Simulation summary

(110)-oriented silicon in which every top surface atom carries one F atom, etch step (*Si)(*SiF)2SiF + F2(g) → (*Si)(*SiF)SiF2 + *SiF2 (F2 breaking the Si-Si chain bond), supercell cross-section 1.25 nm²
functional: r2SCAN+rVV10
remark: its k-points omit Γ, so the gap may be too wide
highest occupied orbital energy of the initial slab on the absolute vacuum scale: -7.02 eV
E$_{LUMO}$ − E$_{vac}$ of the slab before reaction: -5.02 eV